Computed values

According to DFT (r2SCAN), monoclinic Cr2MnFeO6 (#15) has a magnetic moment of 0.3 Bohr magnetons per atom.
At the hybrid DFT (HSE06) level, monoclinic CuNiO2 (#12) (parallel spin alignment) shows a magnetic moment of 0.2 Bohr magnetons per atom.
According to optB86b-vdW, MnTe (I-4m2) has a magnetic moment of 0.0 Bohr magnetons per atom.
According to DFT (r2SCAN), tetragonal CrHfPt6 (#123) has a magnetic moment of 0.4 Bohr magnetons per atom.
According to DFT (r2SCAN), tetragonal Ba2CuWO6 (#139) has a magnetic moment of 0.1 Bohr magnetons per atom.
According to hybrid DFT (HSE06), monoclinic Y5Mo2O12 (#12) (uniaxial [100] strain of -1.5%) has a magnetic moment of 0.1 Bohr magnetons per atom.
At the rVV10 level, triclinic C20H16Br4FeS8Se8 (#2) shows a magnetic moment of 0.1 Bohr magnetons per atom.
At the DFT (r2SCAN) level, tetragonal FeNi4Zn3 (#123) (under biaxial strain of +2% in the (001) plane) shows a magnetic moment of 0.5 Bohr magnetons per atom.